Simulation summary

compound, case, theory, remark, result
amorphous oxide of In and Zn in the atomic ratio 1:5, "Zn atom (bonded to 4 O; 3.73 Å from the defect) at an O vacancy (charge 0; the missing O was bonded to 1 In and 3 Zn; nearest metals In at 2.1 Å, Zn at 2.2 Å, Zn at 2.5 Å, Zn at 2.7 Å and Zn at 3.1 Å)", LAK on r2SCAN geometries, such values missed their lab check; a learned potential made the glass; it may ionize in a larger cell, ⁶⁷Zn quadrupolar coupling constant C_Q 27.0 MHz
amorphous In-Zn oxide (In:Zn = 1:2), "Zn atom (with a share of the trapped electrons; neighbours O at 1.90, 1.93, 1.96 and 2.20 Å; nearest metal Zn at 2.92 Å; 2.23 Å from the defect) at an O vacancy (charge 0; the missing O was bonded to 2 In and 2 Zn; nearest metals Zn at 2.1 Å, Zn at 2.2 Å, In at 2.3 Å, In at 2.6 Å and Zn at 3.3 Å)", DFT-r2SCAN, such values missed their lab check; a learned potential made the glass, ⁶⁷Zn quadrupolar coupling constant C_Q 32.6 MHz; quadrupolar asymmetry 0.25
amorphous Ga-Zn oxide (Ga:Zn = 1:5), "Zn atom (bonded to 4 O at 1.98 to 2.05 Å), defect-free, quenched sample 7", DFT-r2SCAN, such values missed their lab check; a learned potential made the glass, ⁶⁷Zn quadrupolar coupling constant C_Q -16.3 MHz; quadrupolar asymmetry 0.65
amorphous oxide of In and Zn in the atomic ratio 2:1, "Zn atom (bonded to 4 O at 1.86 to 2.09 Å), defect-free, quenched sample 6", DFT-r2SCAN, such values missed their lab check; a learned potential made the glass, ⁶⁷Zn quadrupolar coupling constant C_Q 25.6 MHz; quadrupolar asymmetry 0.54
amorphous oxide of Ga and Zn in the atomic ratio 1:2, "Zn atom (bonded to 4 O at 1.88 to 2.14 Å), defect-free, quenched sample 6", HSE06 on r2SCAN geometries, such values missed their lab check; a learned potential made the glass, ⁶⁷Zn quadrupolar coupling constant C_Q 27.5 MHz
amorphous InGaZnO_x (In/Ga/Zn molar ratio 2/1/3), "Zn atom (bonded to 4 O; to 5 O without the defect; 2.99 Å from the defect) at an O vacancy holding one H (charge +1; as H on metal; the missing O was bonded to 2 In and 2 Zn; nearest metals Zn at 2.0 Å, In at 2.3 Å, In at 2.3 Å, Zn at 3.0 Å and Zn at 3.1 Å)", DFT-r2SCAN, such values missed their lab check; a learned potential made the glass, ⁶⁷Zn quadrupolar coupling constant C_Q -16.4 MHz; quadrupolar asymmetry 0.52
amorphous oxide of In and Zn in the atomic ratio 1:1, "Zn atom (bonded to 4 O; 3.05 Å from the defect) (the lower in coupling of 2 such) at interstitial H (charge +1; as a hydroxyl; nearest metals In at 2.6 Å, In at 2.7 Å, In at 2.8 Å, Zn at 3.0 Å and In at 3.1 Å)", DFT-r2SCAN, such values missed their lab check; a learned potential made the glass, ⁶⁷Zn quadrupolar coupling constant C_Q -28.2 MHz; quadrupolar asymmetry 0.24
amorphous oxide of Ga and Zn in the atomic ratio 1:1, "Zn atom (bonded to 4 O; to 5 O without the defect; 2.14 Å from the defect) at an O vacancy (charge 0; the missing O was bonded to 1 Ga and 2 Zn; nearest metals Ga at 1.5 Å, Zn at 1.8 Å, Zn at 2.1 Å, Ga at 2.8 Å and Ga at 3.3 Å)", HSE06 on r2SCAN geometries, such values missed their lab check; a learned potential made the glass, ⁶⁷Zn quadrupolar coupling constant C_Q 11.9 MHz
a-InGaZnO4 cooled at a rate of 3 × 10¹² K/s, "Zn atom (bonded to 5 O; 2.50 Å from the defect) at interstitial H (charge +1; as a hydroxyl; nearest metals Zn at 2.3 Å, Zn at 2.4 Å, Zn at 2.5 Å, Ga at 2.6 Å and In at 2.9 Å)", DFT-r2SCAN, "such values missed their lab check; a learned potential made the glass; includes a lasting rearrangement of the glass; the sign means little, as η is near 1", ⁶⁷Zn quadrupolar coupling constant C_Q -10.8 MHz; quadrupolar asymmetry 0.98